Simulation summary

At the DFT-HSE06 level, orthorhombic RbH<sub>2</sub>OF(010) surface (Pnma) (4.1 Å thick film) (remark: doubtful: the cells may differ in a second way, such as a distortion that only some of them made, so their differences needn't come from the stated change) shows an ionization potential (IP) of 7.42 eV. According to DFT-PBEsol, 3R-CuAlO<sub>2</sub>(11-20) surface (5.7 Å thick film) has an ionization potential (IP) of 4.74 eV. At the DFT-PBEsol level, a (100) film of Mg2TaN3 (about 10 Å thick ({11-20} on the underlying hexagonal axes)) shows an ionization potential (IP) of 4.79 eV. According to r2SCAN+SOC, chalcopyrite ZnSnN<sub>2</sub>(110) surface (I-42d) (8.4 Å thick film) has an ionization potential (IP) of 5.54 eV. At the r2SCAN+D3(BJ)-ATM level, rhombohedral In<sub>2</sub>Ga<sub>2</sub>N<sub>3</sub>As(11-20) surface (R3m) (7.1 Å thick film) shows an ionization potential (IP) of 5.12 eV. According to DFT-r2SCAN, the (010) surface of Cu2HgGeS3Te (Cm) (7.9 Å film) has an ionization potential (IP) of 5.61 eV. At the r2SCAN+SOC level, a sheet of TiSn2S2Se4 (C2/m) (2 layers) shows an ionization potential (IP) of 5.93 eV. At the HISS level, a sheet of Mo2SSe2Te (Cm) (3 layers) (remark: doubtful) shows an ionization potential (IP) of 4.86 eV. At the r2SCAN+rVV10 level, a slab model of the (110) surface of InP (with a thickness of about 10 Å) shows an ionization potential (IP) of 5.43 eV. According to DFT-HSE06, trigonal Ra<sub>2</sub>SrPo<sub>3</sub>(10-10) surface (P-3m1) (17.4 Å thick film) has an ionization potential (IP) of 4.59 eV. According to rVV10, monoclinic AlNbO<sub>4</sub>(110) surface (7.2 Å thick film) has an ionization potential (IP) of 7.22 eV. At the DFT-PBEsol level, orthorhombic BaCaCdAsBi(100) surface (Cmc2<sub>1</sub>) (4.6 Å thick film) shows an ionization potential (IP) of 2.91 eV.